First-principles data

Within vdW-DF2, (3-aminopropyl)triethoxysilane adsorbed on bare Co(0001) (molecular adsorption, coverage 0.68 nm⁻²) (remark: the same calculation in r2SCAN+rVV10 missed its lab check; at best metastable, as a reacted form is lower in r2SCAN+rVV10) is found to have an adsorption energy (negative if bound) of -1.33 eV.

gas-phase Ir(O)H fragmenting into IrO and atomic hydrogen was studied in B2GP-PLYP-D3(BJ)//ωB97X-D3(BJ) (remark: not checked against measurements; a ground state's spin is unsure), where its bond dissociation energy at 0 K equals 3.00 eV.

Within r²SCAN+rVV10, the reaction phenol → C6H5O* + H* (by C-H scission, with the H going to the surface's N) on clean TiN(100) (cell footprint 1.16 nm²) (remark: not checked against measurements) is found to have a ΔE_rxn (separated reactants → adsorbed products) of -0.02 eV.

Within LDA on r²SCAN+rVV10 geometries, a substrate-free ultrathin HfO2 film (polar orthorhombic Pmn21 parent phase, (110) orientation, 5 cation layers) (hkl in the 3.4 × 5.1 × 3.8 Å cell setting, 2 H2O/47 Å² adsorbed on each face) (remark: not checked against measurements) is found to have a relative energy ΔE taking the bulk m-phase (P21/c) and isolated H2O at 0 K as zero of 183.4 meV per cation and a parent-crystal ΔE vs. bulk monoclinic (P21/c) of 101.0 meV per cation.

Within LAK on r²SCAN geometries, an In atom (bonded to 4 O at 2.04 to 2.13 Å) in a-In–Ga–Zn–O with cation ratio In:Ga:Zn = 1:1:2 (no defects, quench #1) (remark: such values missed their lab check, which had only other elements; a learned potential made the glass) is found to have a nuclear quadrupole interaction constant C_Q(¹¹⁵In) of -265 MHz.

Within PW6B95-D3(BJ)//ωB97X-D3(BJ), the gas-phase reaction CH3C(O)OH + cyclo[OSiH2OSiH2OSiH2OSiH2] → CH3C(O)OSiH2OSiH2OSiH2OSiH2OH (second reactant: a molecular model of a siloxane ring of four Si; surface modeled: silica) (remark: not checked against measurements) is found to have an enthalpy change of the reaction at 298 K of -10.5 kJ mol⁻¹.

Within r²SCAN, oxygen vacancy near the a-HfO2/a-In3GaZn2O8 interface (6.3 Å into the amorphous In3GaZn2O8 from interface 2, total charge 0, reaction: the O vacancy + H2 → 2 H on its cations) (remark: one path at one site in one model; may include a change elsewhere in the stack; not checked against measurements) is found to have an initial-state energy, EIS, with the lone neutral site and H2 in the gas phase as the energy zero of 0.36 eV, a ΔETS vs. neutral site + H2(g) of 1.03 eV and an EFS − E(site⁰) − E(H2, gas) of 0.01 eV.

the aqueous cleavage of the Si-O bond of SiF3-OAs(OH)2 (a cluster model of arsenic-doped oxide) by OH⁻ (3 further explicit waters, etchant at 1 mol/L, associative path) was studied in ωB97M-V/SMD//B3LYP-D4 (remark: this method missed its lab check; the change with temperature is unreliable), where its overall free-energy barrier ΔG‡ (80 °C, largest climb from the reactants or any earlier minimum) equals 67.9 kJ mol⁻¹ and its per-bond log10 TST rate (rate in s⁻¹) for 1 M etchant at T = 80 °C equals 2.8.

Within r²SCAN+rVV10, Te-site N in free-standing GaTe single layer is found to have a charge state with the lowest formation energy at midgap EF of -1 e.

Within r²SCAN+rVV10, wz-ZnO:Li,Ga with 4.17% Li and 4.17% Ga as percentages of all cation sites (unstressed, disorder represented by a single Zn44Li2Ga2O48 quasirandom cell) is found to have an ECN of Zn of 4.0, a mean bond length at Zn sites of 1.965 Å, an ECN of Li of 4.0, a mean bond length at Li sites of 1.961 Å, an ECN of Ga of 4.0 and a mean bond length at Ga sites of 1.863 Å.

PrScO3 perovskite (SG Pnma, σij = 0, pseudocubic a ≤ b ≤ c) was studied in PBEsol (remark: the same calculation in r2SCAN+rVV10 missed its lab check), where its frequency of the a-polarised soft phonon equals 151 cm^-1, its polar soft-mode frequency ωSM along b equals 168 cm^-1, its frequency of the soft mode polarized along c equals 168 cm^-1, its soft-mode fraction of the ionic dielectric tensor component ε_ion,aa equals 0.51, its relative weight of the soft mode in the phonon part of the permittivity (E ∥ b) equals 0.28 and its soft-mode share of the c-axis lattice permittivity equals 0.28.

Within HSE06 on r²SCAN+rVV10 geometries, wz-GaN:Zn,Nb with 4.17% Zn and 2.08% Nb as percentages of all cation sites (unstressed, disorder represented by a single Ga45Zn2NbN48 quasirandom cell) (remark: this method missed its lab check) is found to have a calculated bandgap (counting any defect levels) of 3.0 eV.

gaseous SeH(NCO) (name: hydrido(isocyanato)selenium) was studied in ωB97M-V//ωB97X-D3(BJ), where its cation relaxation energy (E_relaxed − E_neutral geometry) equals -0.20 eV.

a Si dangling bond (backed by two N and one O) near the interface of Si4O5N2 on Si(001) (1.9 Å into the amorphous Si4O5N2 from interface 1, total charge 0, reaction: Si• + H2 → Si-H + H) was studied in r²SCAN (remark: one path at one site in one model; only H's modes are counted; not checked against measurements), where its change in forward barrier height due to zero-point energy, for hydrogen equals -0.093 eV, its zero-point energy contribution to the forward reaction barrier for deuterium equals -0.066 eV, its ΔE_ZPE,rev (H) equals -0.045 eV, its zero-point vibrational energy correction to the reverse activation barrier, deuterium isotope equals -0.032 eV, its zero-point energy contribution to ΔE of reaction, with hydrogen equals -0.048 eV and its zero-point energy correction to the reaction energy, with deuterium equals -0.034 eV.

S substituting for Si at the coincidence interface of tetragonal MoSi2(110) with Si-terminated 3C-SiC(111) (area per solute 0.71 nm², supercell with 4:9 surface cells, rotation angle 0.1°, in-plane strains in SiC of -2% and -2.3%) was studied in r²SCAN (remark: not checked against measurements; an idealized interface, with no sites tried inside the SiC), where its fracture-surface segregation energy of a substitutional solute relative to bulk MoSi2, solute on the MoSi2 side (negative if bound) equals -2.59 eV.

gaseous WSF3 (name: trifluorosulfidotungsten) was studied in ωB97X-D3(BJ), where its Hirshfeld charge q(W) equals 0.74 e, its Hirshfeld charge q(S) equals -0.18 e, its minimum Hirshfeld charge on a single F atom equals -0.20 e, its most positive fluorine Hirshfeld atomic charge equals -0.18 e, its unpaired spin population on tungsten from Hirshfeld analysis equals 0.79 and its unpaired spin population on sulfur from Hirshfeld analysis equals 0.07.